Q: What does RPBE give for Cu_i migration along the (10-13) twin boundary of WC-structure TaN (remark: not checked against measurements)?
A: The E_seg relative to the same defect in bulk TaN (negative = bound) is -5.26 eV.